DFT results

Ga4Al4P7As (space group P3m1); GLLB-SC; hole eff. mass (directional harmonic avg.) 0.313 mₑ